Computed values

NaAl3 in P63/mmc, (11-24) surface; r²SCAN; work function 3.70 eV
Ca2Rh2Zn in Immm, neutral Ca vacancy, Ca-rich; r²SCAN; defect formation energy 3.18 eV
tetragonal AlYN2 in I-42d; HSE; calculated least direct gap 4.13 eV; calculated band gap with spin-orbit coupling 4.02 eV
rhombohedral Hf12N13 in R-3; r²SCAN; net moment 0.00 μB per atom
orthorhombic BN in Fmm2; HSE; calculated band gap 4.68 eV [expt.: BN (hexagonal, P63/mmc): band gap = 6.0 eV]
trigonal Zn2MgTe2Se in P3m1; HSE; calculated least direct gap 2.31 eV; calculated band gap with spin-orbit coupling 2.00 eV
MgCd2O3 in Cmc21; a fit to the RPA's screening (on r2SCAN's bands); inverse range of the screening 1.31 Å⁻¹
monoclinic WCa2TeO8 in P2/c; DD-RSH-CAM with spin-orbit coupling; calculated excess of the least direct gap over the band gap by DD-RSH-CAM 0.18 eV
Ta3NbNi2 in Cmmm, (113) surface, no spin; r²SCAN; surface energy 2.68 J/m²
cubic perovskite BaNbO3 in Pm-3m, (211) surface; r2SCAN+rVV10; surface energy 1.75 J/m²
Ba2Zr7O16 in P63/m; r²SCAN; net moment 0.00 μB per atom
AcMg3Sb3 in R-3, (11-26) surface; r2SCAN+rVV10; surface energy 0.74 J/m²